At the r2SCAN level, a (0 1 0)-oriented In<sub>5</sub>N<sub>2</sub>As<sub>2</sub>Sb surface (No. 8) (8.0 Å film) shows an avg. NN distance r<sub>NN</sub> of 2.338 Å, a film thickness (nucleus to nucleus) of 7.519 Å and a shortest nearest-neighbor distance of 2.080 Å. At the r2SCAN level, a (0 1 0)-oriented ZrTi<sub>2</sub>Nb<sub>6</sub> surface (No. 12) (4.6 Å film) shows an avg. NN distance r<sub>NN</sub> of 2.626 Å, a film thickness (nucleus to nucleus) of 2.637 Å and a shortest nearest-neighbor distance of 2.551 Å. At the HSE06 level, a (1 0 0)-oriented orthorhombic perovskite BiInO<sub>3</sub> surface (No. 33) (8.9 Å film) shows an avg. NN distance r<sub>NN</sub> of 2.101 Å, a film thickness (nucleus to nucleus) of 8.282 Å and a shortest nearest-neighbor distance of 2.019 Å. At the r2SCAN level, a (1 0 0)-oriented Ba<sub>3</sub>Pd<sub>2</sub>Ga<sub>2</sub> surface (No. 71) (10.9 Å film) shows an avg. NN distance r<sub>NN</sub> of 2.875 Å, a film thickness (nucleus to nucleus) of 9.301 Å and a shortest nearest-neighbor distance of 2.433 Å.